According to DFT (PBEsol), Cs<sub>4</sub>ZnAs<sub>2</sub> (R-3m) (remark: without LO-TO splitting) has a highest zone-center phonon frequency of 321 cm⁻¹.
According to DFT-LDA, the TaMo<sub>6</sub> (10-11) surface (R-3m) (7.6 Å film) has a density of states within about 0.2 eV of the Fermi level of 0.949 states/eV per atom.